Calculated properties

OH-terminated α-cristobalite SiO2(101) with 4.9 single Si-OH groups per nm², band of the antisymmetric Si-O stretch of O bonded to two Si and Y (one mode per cell) at the reacting site after the step Y-O-H* + HfCl4 → Y-O-HfCl3* + HCl (earlier: YCp3 binds at O-H and loses Cp as CpH, then H2O replaces the grafted group's Cp with OH, releasing CpH (twice)), 1.6 nm² surface cell; DFT (PBEsol) (remark: another conformer than in r2SCAN+rVV10; one OH had gained or lost an atom beforehand, which the equation doesn't show; the product may have lower forms); d_avg of the bonds involved in the stretching mode: 1.658 angstrom
Ir(111) with fcc-site O at one-quarter-monolayer coverage in a (2×2) arrangement, band of the Ru-C stretch of CH bonded to two C and Ru (mixed with the skeletal bend at CH bonded to two C and Ru; one mode per cell) at the reacting site after the step RuCp2 → Ru(C5H5)* + C5H5*, 1.0 nm² surface cell; r2SCAN+rVV10 (remark: the product may have lower forms); d_avg of the bonds involved in the stretching mode: 2.204 angstrom; axial component of the bond's Cartesian interatomic force constant: 5.2 eV/Å²; assigned motion's contribution to the vibrational band: 54 %
pristine Ru(0001) slab, band of the symmetric C-H stretch of CH3 bonded to C (2 modes per cell) at the reacting site after the step ZnEt* → Zn* + Et* (earlier: ZnEt2 dissociates at its bond to Et), 1.0 nm² surface cell; rev-vdW-DF2 (remark: the product may have lower forms); d_avg of the bonds involved in the stretching mode: 1.105 angstrom
OH-covered monoclinic HfO2(-111) (2.3 terminal OH nm⁻², 2.3 bridging OH nm⁻²), band of the antisymmetric Hf-O stretch of O bonded to two Hf (mixed with the antisymmetric Hf-O stretch of O bonded to three Hf; one mode per cell) at the reacting site after the step O-H* + O-Hf(OH)3* → (O)2Hf(OH)2* + H2O (earlier: HfCl4 binds at O-H and loses Cl as HCl, then H2O replaces the grafted group's Cl with OH, releasing HCl (three times)), 1.3 nm² surface cell; rev-vdW-DF2 (remark: the product may have lower forms); d_avg of the bonds involved in the stretching mode: 1.923 angstrom
otherwise H-covered Si0.25Ge0.75(001)-2×1, band of the symmetric B-H stretch of BH2 bonded to two Si (one mode per cell) at the reacting site after the step B2H6(g) → BH3* + BH3(g) (at the two atoms of one dimer (bare Si and bare Si)), 2.5 nm² cell; rev-vdW-DF2 (remark: the product may have lower forms); d_avg of the bonds involved in the stretching mode: 1.207 angstrom
Si(100)-(2×1):H with one H bonded to each Si of every dimer, band of the O-C stretch of CH3 bonded to O (mixed with the Si-O stretch of O bonded to C and Si; 2 modes per cell) at the reacting site after the step Si-H* + SiPh(OMe)3 → Si-SiPh(OMe)2* + MeOH, 1.2 nm² surface cell; rev-vdW-DF2 (remark: the product may have lower forms); d_avg of the bonds involved in the stretching mode: 1.429 angstrom
amorphous InGaZnO4 with 6.9 OH/nm², band of the Al-O stretch of OH bonded to Al and In (mixed with the symmetric Al-C stretch of CH3 bonded to Al; 2 modes per cell) at the reacting site after the step O-H* + AlMe3 → O-AlMe2* + CH4, 1.2 nm² surface cell; rev-vdW-DF2 (remark: one small patch, and a learned potential made the glass; the product may have lower forms); d_avg of the bonds involved in the stretching mode: 1.878 angstrom
zinc-blende ZnS(110), with one H2S for each top Zn, a third of them split into SH and H, band of the S-H stretch of weakly hydrogen-bonded SH2 bonded to Zn (the higher in wavenumber of 2 such; one mode per cell) at the reacting site after the step S-H* + MoO2Cl2 → S-MoO2Cl* + HCl, 1.2 nm² cell; r2SCAN+rVV10 (remark: the product may have lower forms); d_avg of the bonds involved in the stretching mode: 1.356 angstrom; axial component of the bond's Cartesian interatomic force constant: 22.3 eV/Å²; H···S hydrogen bond distance: 2.47 angstrom